Computed values

| Compound | Case | Theory | Remark | Titanium 2p3/2 core-electron binding energy shift (ΔCEBE) from the same level in the substrate [eV] |
|---|---|---|---|---|
| bare C54-TiSi2(001) | surface Ti atom (bonded to H and 8 Si, and to C and Ru of the adsorbate; level with the adsorbate-free surface's top heavy atom; one of 2 alike) beside intact adsorbed RuCp2, coverage 0.64 per nm² | RPBE ΔSCF on r²SCAN+rVV10 geometries | its lab check passed, but had no case like this; the thin slab distorts; the surface is metastable, as it has a lower form; partly dissociated, with a bond stretched by over 18% | 0.49 |
| hydroxyl-covered anatase TiO2(001) with a terminal OH density of 4.7 × 10¹⁴ cm⁻² | surface Ti atom (bonded to 4 O, and to S of the adsorbate; 1.5 Å below the adsorbate-free surface's top heavy atom) beside the adsorbed product of the step OH* + EtSH → SEt* + H2O, at a coverage of 0.78/nm² | PBEsol ΔSCF on r²SCAN+rVV10 geometries | its lab check passed, but had no case like this; the real surface's full reconstruction is left out; the product may have lower forms; less sure for a transition metal in a compound | -0.63 |